Within HSE12s, Al substituting for Si in NaInSi2O6 in C2/c (1 in 8) is found to have a calculated largest gap near EF of 3.029 eV, a calculated energy of the lowest unoccupied state relative to the highest occupied state of 2.809 eV, a cell spin magnetic moment of 1 μ_B and a largest single-site spin moment (m_max) of 0.797 μ_B.
Within HISS+SOC, the (11-20) surface of AgGaTe2 in R3m (11.1 Å film) is found to have a CBM depth below vacuum of 4.4 eV.
CoNiGe(100) surface in Pmc21 (slab thickness = 9.4 Å) was studied in HSE06 (remark: doubtful: it includes the strain energy of another functional's geometry), where its E_surf equals -0.1 J/m^2.
Within HSE06, NaLa2TlSe4 in P2/m is found to have a V/N of 31 Å³ per atom.
Within r2SCAN, CsRbCa2Bi2 in P4mm is found to have a length of lattice vector a of 5.498 Å and a c lattice constant of 8.819 Å.
Within PBEsol, KGdS2(11-20) surface in R-3m (slab thickness = 8.1 Å) is found to have a ⟨dNN⟩ of 2.754 Å, a distance between the top and bottom atomic planes of the slab of 6.300 Å and a minimum nearest-neighbour distance of 2.591 Å.
MnFe3Ni2 in C2/m was studied in MACE-MPA-0 (machine-learned potential), where its lowest q = 0 optical phonon frequency ν_opt (minus sign if imaginary) equals 117.3 1/cm.
A (100) film of Ir8Rh (about 8 Å thick ({110} on the underlying cubic axes)) was studied in MS1, where its vacuum work function equals 5.0 eV.